Relaxed structures from a DFT study of the reaction O-H* + (O)2SiH(NMe2)* → (O)3SiH* + HNMe2 (later ligand exchange; following O-H* + SiH(NMe2)3 → O-SiH(NMe2)2* + HNMe2 and then O-H* + O-SiH(NMe2)2* → (O)2SiH(NMe2)* + HNMe2; the grafted Si is bonded to two O of the surface) on hydroxylated α-Al2O3(0001), with 15.3 bridging OH per nm²

They can include metastable forms, forms that only their symmetry keeps from distorting, and reference structures, such as a clean host or a free molecule. Many lattices were held, and may come from another functional. Learned potentials proposed many of the starting structures, and made any amorphous part.

A slab (49 Al, 19 H, 84 O and 1 Si atoms), relaxed in r2SCAN+rVV10 with the first 35 atoms held:
153
Lattice="12.5758 0 0 -6.2879 10.891 0 0 0 22.5" pbc="T T F"
Al 0.001 0 6
Al 8.085 1.556 6
Al 3.594 3.112 6
Al -0.897 4.668 6
Al 7.187 6.224 6
Al 2.696 7.78 6
Al -1.796 9.335 6
O 11.002 0.59 6.137
O 1.299 1.069 6.137
O 3.871 1.453 6.137
O 6.511 2.146 6.137
O 9.383 2.625 6.137
O -0.621 3.009 6.137
O 2.019 3.702 6.137
O 4.892 4.181 6.137
O 7.464 4.565 6.137
O -2.472 5.258 6.137
O 0.401 5.737 6.137
O 2.972 6.121 6.137
O 5.612 6.814 6.137
O -4.091 7.293 6.137
O -1.519 7.677 6.137
O 1.121 8.369 6.137
O 3.994 8.848 6.137
O 6.565 9.233 6.137
O -3.37 9.925 6.137
O -0.498 10.404 6.137
O 2.074 10.788 6.137
Al 5.39 1.038 7.002
Al 0.899 2.594 7.002
Al 8.984 4.149 7.002
Al 4.492 5.705 7.002
Al 0.001 7.261 7.002
Al -4.49 8.817 7.002
Al 3.594 10.373 7.002
Al 2.694 0.519 7.282
Al 10.78 2.073 7.28
Al 6.29 3.631 7.279
Al 1.797 5.185 7.275
Al -2.696 6.743 7.278
Al 5.393 8.299 7.279
Al 0.897 9.856 7.277
O 4.274 0.072 8.28
O 6.788 0.558 8.274
O 9.6 0.929 8.275
O -0.214 1.622 8.283
O 2.296 2.118 8.285
O 5.108 2.489 8.278
O 7.872 3.176 8.274
O 10.385 3.67 8.274
O 0.619 4.046 8.283
O 3.376 4.731 8.278
O 5.888 5.227 8.277
O 8.703 5.599 8.274
O -1.115 6.292 8.276
O 1.392 6.784 8.268
O 4.208 7.154 8.272
O 6.969 7.843 8.281
O -3.095 8.34 8.276
O -0.287 8.715 8.277
O 2.48 9.398 8.279
O 4.99 9.892 8.281
O -4.776 10.267 8.279
Al 8.087 1.555 9.148
Al -0.899 4.667 9.146
Al 2.693 7.769 9.125
Al 3.602 3.11 9.158
Al 7.19 6.218 9.154
Al -1.805 9.341 9.152
Al -6.285 10.887 9.161
Al 5.388 1.044 9.611
Al 0.899 2.586 9.612
Al 8.985 4.147 9.607
Al 4.49 5.702 9.6
Al -0.017 7.278 9.595
Al -4.498 8.816 9.614
Al 3.595 10.372 9.608
O 7.471 4.786 10.447
O 2.948 6.338 10.431
O 8.362 0.122 10.453
O 11.188 0.472 10.47
O 1.111 0.961 10.471
O 3.871 1.687 10.471
O 6.701 2.034 10.457
O 9.211 2.515 10.454
O -0.611 3.239 10.467
O 2.208 3.598 10.486
O 4.7 4.079 10.467
O -2.28 5.146 10.46
O 0.205 5.654 10.453
O 5.784 6.697 10.47
O 8.3 7.182 10.46
O -1.527 7.907 10.458
O 1.295 8.266 10.455
O 3.811 8.727 10.466
O 6.558 9.448 10.468
O -3.189 9.818 10.467
O -0.69 10.302 10.462
Al 1.759 5.188 11.32
Al 2.694 0.525 11.396
Al 10.79 2.07 11.39
Al 6.307 3.626 11.401
Al -2.69 6.746 11.388
Al 5.391 8.265 11.413
Al 0.888 9.874 11.381
Al 8.074 1.58 11.713
Al 3.592 3.15 11.741
Al -0.929 4.69 11.716
Al 7.197 6.223 11.727
Al 2.657 7.862 11.662
Al -1.821 9.36 11.724
Al 6.255 10.88 11.737
H 5.215 5.448 12.518
O 8.736 5.754 12.546
O 6.927 0.453 12.586
O 9.609 1.096 12.565
O -0.422 1.523 12.631
O 2.452 2.017 12.611
O 5.12 2.675 12.589
O 7.672 3.087 12.603
O -2.025 3.549 12.614
O 0.627 4.271 12.57
O 6.101 5.084 12.6
O -1.309 6.22 12.617
H -0.586 6.87 12.641
O 6.756 7.74 12.611
O -2.947 8.225 12.599
H 7.492 8.376 12.647
O -0.268 8.862 12.552
O 2.259 9.342 12.601
O 5.11 9.732 12.585
H 3.013 9.958 12.646
O -4.768 10.435 12.569
O -2.22 10.88 12.628
H 4.818 0.611 12.664
H 0.35 2.114 12.668
H 8.395 3.731 12.674
O 3.254 4.68 12.673
O 1.757 6.62 12.709
O 4.147 7.258 12.663
H 7.285 0.19 13.438
H 2.836 1.735 13.446
H 5.349 3.057 13.441
H -1.614 3.263 13.435
H 0.721 4.693 13.427
Si 3.193 6.138 13.369
H -2.594 7.942 13.447
H 9.755 1.377 13.469
H 8.857 5.935 13.478
H -0.079 9.088 13.464
H 5.354 9.408 13.456
H -4.606 10.659 13.486
H 3.296 6.092 14.835

A slab (49 Al, 19 H, 84 O and 1 Si atoms), relaxed in r2SCAN+rVV10 with the first 35 atoms held:
153
Lattice="12.5758 0 0 -6.2879 10.891 0 0 0 22.5" pbc="T T F"
Al 0.001 0 6
Al 8.085 1.556 6
Al 3.594 3.112 6
Al -0.897 4.668 6
Al 7.187 6.224 6
Al 2.696 7.78 6
Al -1.796 9.335 6
O 11.002 0.59 6.137
O 1.299 1.069 6.137
O 3.871 1.453 6.137
O 6.511 2.146 6.137
O 9.383 2.625 6.137
O -0.621 3.009 6.137
O 2.019 3.702 6.137
O 4.892 4.181 6.137
O 7.464 4.565 6.137
O -2.472 5.258 6.137
O 0.401 5.737 6.137
O 2.972 6.121 6.137
O 5.612 6.814 6.137
O -4.091 7.293 6.137
O -1.519 7.677 6.137
O 1.121 8.369 6.137
O 3.994 8.848 6.137
O 6.565 9.233 6.137
O -3.37 9.925 6.137
O -0.498 10.404 6.137
O 2.074 10.788 6.137
Al 5.39 1.038 7.002
Al 0.899 2.594 7.002
Al 8.984 4.149 7.002
Al 4.492 5.705 7.002
Al 0.001 7.261 7.002
Al -4.49 8.817 7.002
Al 3.594 10.373 7.002
Al 2.695 0.517 7.279
Al 10.776 2.074 7.28
Al 6.292 3.629 7.279
Al 1.797 5.187 7.271
Al -2.695 6.743 7.28
Al 5.393 8.298 7.278
Al 0.899 9.858 7.279
O 4.276 0.07 8.281
O 6.787 0.56 8.278
O 9.597 0.931 8.278
O -0.218 1.62 8.282
O 2.295 2.111 8.273
O 5.109 2.489 8.277
O 7.868 3.177 8.279
O 10.38 3.665 8.278
O 0.61 4.044 8.282
O 3.375 4.73 8.28
O 5.892 5.225 8.278
O 8.703 5.597 8.278
O -1.114 6.292 8.277
O 1.402 6.784 8.283
O 4.212 7.157 8.268
O 6.975 7.845 8.275
O -3.091 8.34 8.274
O -0.282 8.714 8.279
O 2.476 9.406 8.28
O 4.988 9.893 8.277
O -4.775 10.267 8.274
Al 3.603 3.097 9.146
Al 8.084 1.557 9.157
Al -0.919 4.663 9.158
Al 7.199 6.226 9.16
Al 2.708 7.799 9.152
Al -1.801 9.34 9.153
Al 6.287 10.878 9.152
Al 5.393 1.037 9.618
Al 0.873 2.566 9.593
Al 8.974 4.148 9.622
Al 4.529 5.705 9.587
Al -0.016 7.287 9.594
Al -4.492 8.814 9.608
Al 3.59 10.379 9.618
O 2.191 3.568 10.434
O 0.202 5.635 10.435
O 3.002 6.357 10.421
O 5.803 6.717 10.443
O 8.357 0.12 10.465
O 11.187 0.484 10.468
O 1.111 0.957 10.459
O 3.868 1.681 10.468
O 6.685 2.039 10.471
O 9.199 2.517 10.464
O -0.603 3.24 10.489
O 4.668 4.083 10.476
O 7.453 4.787 10.462
O -2.278 5.136 10.469
O 8.3 7.183 10.459
O -1.525 7.903 10.455
O 1.309 8.233 10.482
O 3.799 8.741 10.467
O 6.562 9.46 10.452
O -3.184 9.813 10.46
O -0.681 10.292 10.465
Al 1.817 5.201 11.063
Al 2.694 0.508 11.383
Al 10.778 2.08 11.407
Al 6.272 3.642 11.424
Al -2.7 6.735 11.386
Al 5.394 8.303 11.374
Al 0.909 9.844 11.395
Al 12.551 0.021 11.722
Al 8.056 1.585 11.725
Al 3.557 3.13 11.741
Al 7.159 6.229 11.737
Al -1.816 9.351 11.721
Al -0.892 4.688 11.771
Al 2.666 7.756 11.767
O 8.706 5.757 12.549
O 4.245 7.308 12.549
O 6.934 0.434 12.598
O 9.597 1.105 12.571
O -0.424 1.535 12.633
O 2.426 1.978 12.598
O 5.082 2.691 12.61
O 7.641 3.096 12.614
O -2.031 3.556 12.625
O 6.025 5.115 12.6
H 5.131 5.492 12.637
O -1.326 6.237 12.601
O 1.602 6.571 12.649
H -0.597 6.881 12.632
O 6.764 7.772 12.607
O -2.955 8.227 12.594
H 7.526 8.378 12.63
O -0.273 8.861 12.565
O 2.267 9.291 12.638
O 5.135 9.776 12.599
O -4.771 10.425 12.554
O -2.22 10.873 12.623
H 4.82 0.599 12.664
H 0.333 2.142 12.693
H 8.362 3.744 12.685
O 3.068 4.608 12.664
H 3.03 9.896 12.667
O 0.58 4.303 12.77
H 2.83 1.692 13.423
H -2.599 7.937 13.438
H 5.525 9.486 13.429
H 7.297 0.184 13.452
H 9.754 1.372 13.477
H 5.292 3.105 13.452
H -1.627 3.288 13.456
Si 1.761 5.165 13.463
H 8.838 5.936 13.48
H 4.389 7.546 13.466
H -0.107 9.115 13.474
H -4.598 10.661 13.466
H 1.83 5.208 14.931

A slab (49 Al, 19 H, 84 O and 1 Si atoms), relaxed in r2SCAN+rVV10 with the first 35 atoms held:
153
Lattice="12.5758 0 0 -6.2879 10.891 0 0 0 22.5" pbc="T T F"
Al 0.001 0 6
Al 8.085 1.556 6
Al 3.594 3.112 6
Al -0.897 4.668 6
Al 7.187 6.224 6
Al 2.696 7.78 6
Al -1.796 9.335 6
O 11.002 0.59 6.137
O 1.299 1.069 6.137
O 3.871 1.453 6.137
O 6.511 2.146 6.137
O 9.383 2.625 6.137
O -0.621 3.009 6.137
O 2.019 3.702 6.137
O 4.892 4.181 6.137
O 7.464 4.565 6.137
O -2.472 5.258 6.137
O 0.401 5.737 6.137
O 2.972 6.121 6.137
O 5.612 6.814 6.137
O -4.091 7.293 6.137
O -1.519 7.677 6.137
O 1.121 8.369 6.137
O 3.994 8.848 6.137
O 6.565 9.233 6.137
O -3.37 9.925 6.137
O -0.498 10.404 6.137
O 2.074 10.788 6.137
Al 5.39 1.038 7.002
Al 0.899 2.594 7.002
Al 8.984 4.149 7.002
Al 4.492 5.705 7.002
Al 0.001 7.261 7.002
Al -4.49 8.817 7.002
Al 3.594 10.373 7.002
Al 2.694 0.52 7.283
Al 10.781 2.074 7.279
Al 6.29 3.63 7.279
Al 1.797 5.184 7.276
Al -2.696 6.743 7.278
Al 5.393 8.299 7.279
Al 0.897 9.857 7.277
O 4.274 0.072 8.279
O 6.789 0.559 8.273
O 9.601 0.93 8.274
O -0.215 1.623 8.28
O 2.297 2.119 8.284
O 5.108 2.489 8.28
O 7.873 3.178 8.275
O 10.384 3.672 8.275
O 0.619 4.047 8.282
O 3.377 4.73 8.282
O 5.887 5.225 8.277
O 8.702 5.601 8.276
O -1.115 6.293 8.276
O 1.393 6.783 8.27
O 4.207 7.153 8.273
O 6.97 7.842 8.278
O -3.096 8.338 8.278
O -0.287 8.713 8.276
O 2.481 9.398 8.281
O 4.99 9.89 8.281
O -4.777 10.265 8.279
Al 8.089 1.555 9.147
Al -0.898 4.667 9.146
Al 7.187 6.219 9.146
Al 2.692 7.769 9.127
Al -1.805 9.342 9.15
Al 0.003 0 9.163
Al 3.601 3.106 9.165
Al 5.387 1.046 9.612
Al 0.899 2.585 9.614
Al 8.987 4.147 9.608
Al 4.487 5.697 9.6
Al -0.018 7.278 9.595
Al -4.494 8.82 9.613
Al 3.6 10.375 9.606
O 7.469 4.785 10.448
O 2.952 6.338 10.442
O 8.368 0.121 10.452
O 11.194 0.468 10.463
O 1.11 0.958 10.462
O 3.871 1.687 10.472
O 6.704 2.033 10.457
O 9.215 2.515 10.455
O -0.612 3.244 10.463
O 2.207 3.598 10.486
O 4.701 4.08 10.475
O -2.286 5.153 10.463
O 0.203 5.655 10.454
O 5.782 6.699 10.464
O 8.285 7.189 10.475
O -1.526 7.909 10.458
O 1.299 8.263 10.455
O 3.809 8.723 10.47
O 6.556 9.431 10.464
O -3.183 9.818 10.463
O -0.678 10.3 10.451
Al 1.754 5.182 11.319
Al 2.691 0.52 11.421
Al 10.801 2.064 11.388
Al 6.307 3.618 11.405
Al -2.695 6.76 11.397
Al 5.39 8.278 11.381
Al 0.897 9.875 11.378
Al 8.082 1.58 11.712
Al -0.937 4.696 11.717
Al 7.199 6.213 11.708
Al 2.655 7.856 11.67
Al -1.799 9.372 11.714
Al 6.287 10.876 11.744
Al 3.587 3.134 11.754
H 5.197 5.413 12.489
O 8.731 5.764 12.55
O -0.257 8.859 12.549
O 6.936 0.452 12.583
H 4.835 0.629 12.647
O 9.615 1.094 12.565
O -0.419 1.521 12.617
O 2.429 2.014 12.592
O 5.125 2.672 12.587
O 7.676 3.087 12.605
O -2.026 3.547 12.616
O 0.619 4.276 12.57
O 6.095 5.087 12.606
O -1.321 6.228 12.62
O 6.726 7.718 12.628
O -2.953 8.261 12.585
O 2.266 9.343 12.6
O 5.109 9.736 12.562
H 3.018 9.962 12.635
O -4.756 10.486 12.609
O -2.192 10.888 12.608
H 0.363 2.099 12.673
H 8.405 3.726 12.673
O 3.249 4.674 12.678
O 1.746 6.616 12.71
H -0.599 6.878 12.65
O 4.136 7.255 12.707
H -4.53 9.548 12.71
H 7.29 0.191 13.437
H -1.601 3.258 13.429
H 0.709 4.694 13.43
Si 3.169 6.123 13.382
H 6.263 7.469 13.433
H 9.761 1.386 13.466
H 2.671 1.658 13.452
H 5.345 3.024 13.453
H 8.879 5.933 13.48
H -2.656 8.017 13.464
H -0.082 9.102 13.459
H 5.311 9.535 13.478
H 3.261 6.072 14.851

A slab (49 Al, 19 H, 84 O and 1 Si atoms), relaxed in r2SCAN+rVV10 with the first 35 atoms held:
153
Lattice="12.5758 0 0 -6.2879 10.891 0 0 0 22.5" pbc="T T F"
Al 0.001 0 6
Al 8.085 1.556 6
Al 3.594 3.112 6
Al -0.897 4.668 6
Al 7.187 6.224 6
Al 2.696 7.78 6
Al -1.796 9.335 6
O 11.002 0.59 6.137
O 1.299 1.069 6.137
O 3.871 1.453 6.137
O 6.511 2.146 6.137
O 9.383 2.625 6.137
O -0.621 3.009 6.137
O 2.019 3.702 6.137
O 4.892 4.181 6.137
O 7.464 4.565 6.137
O -2.472 5.258 6.137
O 0.401 5.737 6.137
O 2.972 6.121 6.137
O 5.612 6.814 6.137
O -4.091 7.293 6.137
O -1.519 7.677 6.137
O 1.121 8.369 6.137
O 3.994 8.848 6.137
O 6.565 9.233 6.137
O -3.37 9.925 6.137
O -0.498 10.404 6.137
O 2.074 10.788 6.137
Al 5.39 1.038 7.002
Al 0.899 2.594 7.002
Al 8.984 4.149 7.002
Al 4.492 5.705 7.002
Al 0.001 7.261 7.002
Al -4.49 8.817 7.002
Al 3.594 10.373 7.002
Al 2.695 0.518 7.278
Al 10.776 2.073 7.279
Al 6.292 3.629 7.28
Al 1.797 5.188 7.271
Al -2.695 6.743 7.279
Al 5.392 8.298 7.279
Al 0.9 9.858 7.279
O 4.277 0.071 8.281
O 6.788 0.56 8.278
O 9.598 0.931 8.278
O -0.218 1.619 8.281
O 2.295 2.111 8.274
O 5.11 2.489 8.278
O 7.869 3.177 8.279
O 10.38 3.665 8.277
O 0.611 4.045 8.282
O 3.375 4.73 8.281
O 5.891 5.224 8.278
O 8.703 5.597 8.279
O -1.116 6.293 8.274
O 1.402 6.785 8.281
O 4.21 7.156 8.271
O 6.975 7.845 8.275
O -3.091 8.341 8.274
O -0.282 8.715 8.279
O 2.476 9.405 8.28
O 4.988 9.893 8.277
O -4.774 10.267 8.274
Al 3.604 3.097 9.148
Al 8.086 1.556 9.157
Al -0.919 4.665 9.152
Al 7.197 6.225 9.161
Al 2.706 7.797 9.155
Al -1.802 9.341 9.153
Al 6.288 10.878 9.152
Al 5.395 1.037 9.619
Al 0.876 2.566 9.592
Al 8.974 4.148 9.621
Al 4.524 5.704 9.591
Al -0.016 7.291 9.591
Al -4.492 8.813 9.608
Al 3.591 10.377 9.618
O 2.196 3.567 10.436
O 0.195 5.642 10.426
O 2.993 6.348 10.429
O 5.802 6.716 10.443
O 8.36 0.12 10.465
O 11.188 0.483 10.469
O 1.113 0.957 10.458
O 3.87 1.681 10.469
O 6.689 2.039 10.472
O 9.203 2.518 10.465
O -0.603 3.242 10.482
O 4.671 4.082 10.478
O 7.454 4.787 10.462
O -2.279 5.137 10.469
O 8.301 7.183 10.459
O -1.526 7.904 10.455
O 1.31 8.232 10.483
O 3.8 8.738 10.466
O 6.564 9.46 10.452
O -3.183 9.814 10.459
O -0.679 10.293 10.466
Al 1.796 5.191 11.071
Al 2.697 0.509 11.383
Al 10.783 2.081 11.405
Al 6.276 3.64 11.425
Al -2.7 6.736 11.387
Al 5.397 8.302 11.375
Al 0.912 9.844 11.396
Al 12.553 0.02 11.721
Al 8.061 1.585 11.725
Al 3.562 3.134 11.745
Al 7.16 6.229 11.738
Al -1.813 9.352 11.721
Al -0.893 4.692 11.759
Al 2.67 7.753 11.77
O 8.709 5.756 12.549
O 4.251 7.309 12.548
O 6.941 0.433 12.6
O 9.604 1.11 12.572
O -0.415 1.538 12.631
O 2.428 1.98 12.598
O 5.089 2.685 12.609
O 7.646 3.096 12.615
O -2.013 3.558 12.629
O 6.03 5.113 12.601
H 5.133 5.484 12.643
O -1.321 6.236 12.602
H -0.594 6.882 12.633
O 6.768 7.772 12.607
O -2.952 8.227 12.595
H 7.531 8.376 12.629
O -0.271 8.862 12.566
O 2.272 9.293 12.636
O 5.138 9.777 12.6
O -4.768 10.425 12.553
O -2.219 10.874 12.623
H 4.821 0.602 12.663
H 0.351 2.135 12.679
H 8.364 3.747 12.685
O 0.621 4.319 12.699
O 3.096 4.604 12.695
O 1.616 6.581 12.675
H 3.037 9.896 12.664
H 2.832 1.696 13.424
H -2.594 7.937 13.438
H 5.529 9.483 13.427
H 7.308 0.18 13.451
H 9.756 1.382 13.478
H 5.295 3.099 13.452
H -1.603 3.285 13.456
Si 1.779 5.165 13.462
H 8.841 5.936 13.48
H 4.392 7.54 13.468
H -0.106 9.118 13.475
H -4.593 10.66 13.465
H 1.784 5.17 14.933
